{"compound": "RhW₃B₃", "space_group": "Cmcm", "system": "S on the B site (next to 2 B), site fraction 1/18", "method": "r²SCAN-L", "remark": "doubtful: it includes the strain energy of another functional's geometry", "substitution energy [eV]": 4.15}
{"compound": "PdY₂As₂", "space_group": "P6₃mc", "method": "PET-OMat-S (machine-learned potential)", "remark": "without LO-TO splitting", "highest zone-center phonon frequency [cm-1]": 221}